DFT results

We ran r²SCAN+rVV10 on titanium diboride (0001) on zirconium monogermanide (001) and found that its work of separation is 3.76 J m⁻², its shortest distance across the interface is 2.52 angstrom and its Φ(TiB2) − Φ(ZrGe) is 1.01 eV.
We ran r²SCAN+rVV10 on copper monotelluride (001) on Ga2AsP(100) [zincblende (110)] and found that its shortest distance across the interface is 3.40 angstrom and its interface dipole potential is -0.459 eV.
When diiridium phosphide (110) on magnesium aluminate (110) is calculated with r²SCAN+rVV10, the shortest distance across the interface is 2.03 angstrom and the interface dipole potential is 0.214 eV.
We ran r²SCAN with HSE06 band edges on a Mn3Pd gate on a-ZrO2 (remark: a learned potential made the glass; doubtful) and found that its p-SBH is 3.56 eV.
We ran r²SCAN+rVV10 with HSE06 band edges on a rubidium chloride (100)/cadmium telluride (100) heterostructure and found that its valence-band edge of RbCl above that of CdTe is -2.70 eV and its conduction-band edge of RbCl above that of CdTe is 2.30 eV.
When divanadium carbide (111) on HgCdO2(11-1) is calculated with r²SCAN+rVV10 (remark: this method failed a lab check: work of separation), the work of separation is 4.09 J m⁻².
When TaTiC2 (#123) is calculated with DFT-r2SCAN, the average volume per atom is 10.7 A^3/atom.
We ran HSE06 with r²SCAN's spin-orbit shift on bismuth triiodide/indium monoselenide bilayer and found that its calculated band gap Eg of InSe is 2.39 eV and its calculated band gap Eg of BiI3 is 2.16 eV.
We ran HSE06 with spin-orbit coupling where it matters, at 300 K on Zn3BeSe4 (P-43m) and found that its HSE06 electron DOS mass is 0.16 m_e.
We ran r²SCAN+rVV10 on barium orthoplumbate (001) on titanium dioxide (100) [P42/mnm], coincidence cell 2 and found that its work of separation is 0.422 J m⁻², its shortest distance across the interface is 2.97 angstrom and its interface dipole potential is -1.35 eV.
When B2 CaCd (Pm-3m) is calculated with DFT-r2SCAN, the r²SCAN adhesion energy per unit area on aluminum (111) is 1.34 J m⁻².
When an amorphous SiO2/HfO2 gate stack with 75% Ra–25% Ce oxide dipole layer is calculated with DFT-r2SCAN (remark: a learned potential made the glass), the change in threshold voltage is -0.999 V, the extra thickness is 3.56 angstrom and the energy per cation with respect to the bulk crystalline oxide is -0.898 eV.
We ran DFT-r2SCAN on Ca on SiGe(001) and found that its specific interface energy γi is -0.961 J m⁻².
When ruthenium dioxide (101) on AlWO4(20-1) is calculated with r²SCAN+rVV10, the shortest distance across the interface is 1.89 angstrom and the interface dipole potential is 0.307 eV.
We ran r²SCAN+rVV10 on Fm-3m VH2(110) on Im-3 IrP3(110) (remark: this method failed a lab check: work of separation) and found that its work of separation is 2.83 J m⁻².
We ran r²SCAN+rVV10 with HSE06 band edges on a cobalt chromite (100)/indium arsenide (100) heterostructure, coincidence cell 2 and found that its valence-band edge of CoCr2O4 above that of InAs is -1.17 eV and its conduction-band edge of CoCr2O4 above that of InAs is 2.39 eV.
When CuAu3(111) on vanadium aluminum carbide (0001) is calculated with r²SCAN+rVV10, the work of separation is 4.46 J m⁻², the shortest distance across the interface is 2.70 angstrom and the Φ(CuAu3) − Φ(V2AlC) is 0.159 eV.
When a lithium phosphide (0001)/copper cadmium germanium sulfide (010) heterostructure is calculated with r²SCAN+rVV10 with HSE06 band edges, the valence-band edge of Li3P above that of Cu2CdGeS4 is 0.486 eV and the conduction-band edge of Li3P above that of Cu2CdGeS4 is 0.0738 eV.
We ran r²SCAN+rVV10 with HSE06 band edges on a sodium chloride (100)/copper indium diselenide (110) heterostructure and found that its valence-band edge of NaCl above that of CuInSe2 is -3.37 eV and its conduction-band edge of NaCl above that of CuInSe2 is 2.57 eV.
We ran r²SCAN+rVV10 with HSE06 band edges on a potassium oxide (110)/Si3Ge(112) [diamond structure (110)] heterostructure and found that its valence-band edge of K2O above that of Si3Ge is -2.80 eV and its conduction-band edge of K2O above that of Si3Ge is -0.407 eV.
When CaAg(010) on SrMg2Bi2(0001) is calculated with r²SCAN+rVV10, the shortest distance across the interface is 2.92 angstrom and the interface dipole potential is -0.815 eV.
We ran r²SCAN+rVV10 on platinum(110) on Nb3Si2(110) and found that its work of separation is 5.94 J m⁻², its shortest distance across the interface is 2.26 angstrom and its Φ(Pt) − Φ(Nb3Si2) is 0.906 eV.
When Pm-3n Nb3Au(100) on I4/mmm Ba4Sb2O(001) is calculated with r²SCAN+rVV10 (remark: this method failed a lab check: work of separation), the work of separation is 1.94 J m⁻².
We ran r²SCAN+rVV10 with HSE06 band edges on a CdZnTe2(001) [zincblende (100)]/arsenic pentoxide (100) heterostructure and found that its valence-band edge of CdZnTe2 above that of As2O5 is 3.48 eV and its conduction-band edge of CdZnTe2 above that of As2O5 is 1.22 eV.
When a KLaO2(10-14)/indium nitride (10-10) heterostructure, coincidence cell 4 is calculated with r²SCAN+rVV10 with HSE06 band edges, the valence-band edge of KLaO2 above that of InN is -0.984 eV and the conduction-band edge of KLaO2 above that of InN is 3.46 eV.
We ran r²SCAN+rVV10 on a ruthenium(0001) coating on tetragonal zirconia-type zirconia(101) (remark: this method failed a lab check: a work of adhesion's change between two substrates) and found that its work of separation is 1.72 J m⁻², its work of adhesion (capped at twice the metal surface energy) is 1.72 J m⁻² and its contact angle is 118 °.
When the GaNi4Ge(011) surface (#26) (NSP calculation) is calculated with r²SCAN+rVV10, the surface formation energy is 2.16 J m⁻².
When Im-3m Na(100) on Pm-3m YPt3(111), fit 4 is calculated with r²SCAN+rVV10, the work of separation is 1.59 J m⁻², the shortest distance across the interface is 2.79 angstrom and the Φ(Na) − Φ(YPt3) is -1.73 eV.
When the InGaAs (In content 25%)/In0.1875Al0.375Ga0.4375As0.75Sb0.25 heterojunction (substrate: GaAs(001)) is calculated with HSE06 + SOC, the conduction-band edge of In0.1875Al0.375Ga0.4375As0.75Sb0.25 above that of In0.25Ga0.75As is 0.470 eV, the valence-band edge of In0.25Ga0.75As above that of In0.1875Al0.375Ga0.4375As0.75Sb0.25 is -0.186 eV, the calculated band gap Eg of In0.25Ga0.75As is 0.950 eV and the calculated band gap Eg of In0.1875Al0.375Ga0.4375As0.75Sb0.25 is 1.23 eV.
When praseodymium oxyiodide (001) on monoclinic gallium oxide (100) is calculated with r²SCAN+rVV10, the work of separation is 0.294 J m⁻², the shortest distance across the interface is 3.27 angstrom and the interface dipole potential is -0.303 eV.
We ran r²SCAN+rVV10 with HSE06 band edges on monolayer WSi2N4 in contact with palladium(111) (remark: this method failed a lab check: a barrier's change between two contacts, against spectra) and found that its n-SBH is 1.32 eV and its p-SBH is 1.38 eV.
When a zinc pyrovanadate (110)/magnesium selenide (100) heterostructure is calculated with r²SCAN+rVV10 with HSE06 band edges, the valence-band edge of Zn2V2O7 above that of MgSe is -2.64 eV and the conduction-band edge of Zn2V2O7 above that of MgSe is -1.72 eV.